At the PBE0 level, Cl on O's site next to Ga on Zr's site in monoclinic ZrO2 [P21/c] shows a binding energy (positive if they attract) (Cl_O(+1) + Ga_Zr(-1) → Cl_O–Ga_Zr(0)) of 1.55 eV and a binding energy (positive if they attract) (Cl_O(-1) + Ga_Zr(-1) → Cl_O–Ga_Zr(-2)) of 1.58 eV.
At the HSE06 level, a V(O)-Ti(Hf) pair in orthorhombic hafnium oxide HfO₂ [Pca2₁] (remark: the host may rearrange around Ti_Hf(+2)) shows a binding energy (positive if they attract) (Fermi level at the host's own trapped hole's level) of 0.36 eV.
According to r2SCAN, a V(Al)-Y(Al) pair in alpha-Al₂O₃ [R3̄c] (remark: Y_Al–v_Al can rearrange into a lower defect; v_Al can rearrange into a lower defect) has a binding energy (positive if they attract) (Y_Al(0) + v_Al(0) → Y_Al–v_Al(0)) of 0.57 eV, a binding energy (positive if they attract) (Y_Al(0) + v_Al(-1) → Y_Al–v_Al(-1)) of 0.72 eV and a binding energy (positive if they attract) (Y_Al(0) + v_Al(-3) → Y_Al–v_Al(-3)) of 0.69 eV.
According to HSE06, a S(O)-C(O) pair in alpha-quartz SiO₂ has a binding energy (positive if they attract) (Fermi level at mid-gap) of 0.69 eV and a binding energy (positive if they attract) (between neutral defects) of 0.69 eV.
According to HSE06, F on O's site next to Sc on Hf's site in HfZrO4 [Pc] (an ordered alloy) has a binding energy (positive if they attract) (F_O(+1) + Sc_Hf(0) → F_O–Sc_Hf(+1)) of 0.23 eV, a binding energy (positive if they attract) (F_O(+1) + Sc_Hf(-1) → F_O–Sc_Hf(0)) of 0.47 eV, a binding energy (positive if they attract) (F_O(0) + Sc_Hf(-1) → F_O–Sc_Hf(-1)) of 0.27 eV and a binding energy (positive if they attract) (F_O(-1) + Sc_Hf(-1) → F_O–Sc_Hf(-2)) of 0.09 eV.